Simulation summary

| compound | case | method | remark | ⁶⁷Zn isotropic hyperfine parameter A<sub>iso</sub> [MHz] | ⁶⁷Zn HFC tensor principal value of least magnitude [MHz] | zinc-67 principal hyperfine parameter A of intermediate magnitude [MHz] | principal value of A(⁶⁷Zn) with the largest magnitude [MHz] |
|---|---|---|---|---|---|---|---|
| amorphous indium-zinc oxide (2:1 In:Zn) | Zn atom (neighbours O at 1.93, 1.95 and 2.05 Å; H at 1.72 Å; nearest metal Zn at 2.81 Å; 1.72 Å from the defect) at an O vacancy with one H 3.3 Å away (charge 0; as H on metal; the missing O was bonded to 1 In and 2 Zn; the metals nearest to the vacant site are In at 2.0 Å, In at 2.0 Å, In at 2.6 Å, In at 2.7 Å and In at 3.8 Å) | LAK on r2SCAN geometries | not checked against measurements; a learned potential made the glass; it may ionize in a larger cell; the isotropic part lacks core polarization; this form is never the stable one in HSE06 | 21.9 | 18.8 | 20.3 | 26.4 |
| amorphous InGaZnO<sub>4</sub> with a low mass density of 5.24 g cm⁻³ | Zn atom (neighbours O at 1.88 and 1.89 Å; H at 1.56 Å; nearest metal Zn at 2.93 Å; 1.56 Å from the defect) at an O vacancy with one H 2.5 Å away (charge 0; as H on metal; the missing O was bonded to 1 Ga and 2 Zn; the metals nearest to the vacant site are Ga at 1.7 Å, Zn at 1.8 Å, Zn at 2.2 Å, Ga at 3.5 Å and Zn at 3.6 Å) | DFT-r2SCAN | not checked against measurements; a learned potential made the glass; the isotropic part lacks core polarization; this form is never the stable one in HSE06 | -9.5 | -5.8 | -10.3 | -12.4 |
| non-crystalline In–Ga–Zn oxide with [In]:[Ga]:[Zn] = 1:3:6 | Zn atom (neighbours O at 1.93, 2.07 and 2.17 Å; H at 1.59 Å; nearest metal Ga at 2.72 Å; 1.59 Å from the defect) at an O vacancy with one H 2.3 Å away (charge 0; as H on metal; the missing O was bonded to 1 Ga and 2 Zn; the metals nearest to the vacant site are Ga at 1.7 Å, Zn at 1.8 Å, Zn at 2.2 Å, Zn at 2.6 Å and Ga at 3.2 Å) | HSE06 on r2SCAN geometries | not checked against measurements; a learned potential made the glass; the isotropic part lacks core polarization; this form is never the stable one in HSE06 | -22.6 | -11.7 | -24.7 | -31.4 |
| non-crystalline In–Ga–Zn oxide with [In]:[Ga]:[Zn] = 1:1:4 | Zn atom (neighbours O at 1.90, 1.95, 2.02 and 2.41 Å; nearest metal Zn at 2.74 Å; 3.15 Å from the defect) at an O vacancy with one H 2.2 Å away (charge 0; as H on metal; the missing O was bonded to 4 Zn; the metals nearest to the vacant site are Zn at 1.5 Å, Zn at 2.3 Å, Zn at 2.9 Å, Zn at 3.1 Å and Zn at 3.2 Å) | DFT-r2SCAN | not checked against measurements; a learned potential made the glass; it may ionize in a larger cell; the isotropic part lacks core polarization; this form is never the stable one in HSE06 | 32.4 | 28.1 | 32.8 | 36.1 |
| non-crystalline In–Ga–Zn oxide with [In]:[Ga]:[Zn] = 1:4:1 | Zn atom (neighbours O at 1.90, 1.95, 1.97 and 2.16 Å; nearest metal Ga at 2.71 Å; 4.21 Å from the defect) at an O vacancy holding one H (charge 0; as H on metal; the missing O was bonded to 3 Ga and 1 Zn; nearest metals Ga at 1.7 Å, Ga at 1.9 Å, Ga at 2.5 Å, Zn at 2.7 Å and Ga at 3.6 Å) | DFT-r2SCAN | not checked against measurements; a learned potential made the glass; it may ionize in a larger cell; the isotropic part lacks core polarization; this form is never the stable one in HSE06 | 14.1 | 10.5 | 12.3 | 19.5 |
| amorphous In-Zn oxide (In:Zn = 1:2) | Zn atom (neighbours O at 1.92, 1.93 and 1.95 Å; nearest metal In at 2.86 Å; 1.81 Å from the defect) at an O vacancy with one H 2.4 Å away (charge 0; as H on metal; the missing O was bonded to 2 In and 1 Zn; the metals nearest to the vacant site are In at 1.8 Å, Zn at 1.8 Å, In at 2.4 Å, In at 3.1 Å and Zn at 3.7 Å) | HSE06 on r2SCAN geometries | not checked against measurements; a learned potential made the glass; the isotropic part lacks core polarization; this form is never the stable one in HSE06 | 102 | 91.0 | 94.0 | 121 |